Simulation summary

Within r2SCAN+rVV10, orthorhombic BiSbSe3 (space group Pnma) is found to have a mean Bader charge (Bi) of 1.13 e, a mean Bader charge (Sb) of 1.01 e and a mean Bader charge (Se) of -0.71 e.

Within r2SCAN+rVV10, the 121Sb nuclear gamma resonance (NGR) spectrum of orthorhombic zinc monoantimonide is found to have an isomer shift against InSb (Sb) of 0.10 mm/s, a quadrupole coupling (Sb) of -12.18 mm/s, a field gradient Vzz (Sb) of 27.8 ×10²¹ V/m² and a field gradient's asymmetry (Sb) of 0.60.

monoclinic BrHINa (space group Cm) was studied in r2SCAN+rVV10, where its energy above hull equals 68 meV/atom, its cohesive energy equals 2.43 eV/atom, its density equals 3.46 g/cm³ and its formation energy with spin-orbit coupling equals -0.825 eV/atom.

Within r2SCAN, tetragonal As2NbNi9 (space group P4/mmm) is found to have a volume of 11.6 Å³/atom.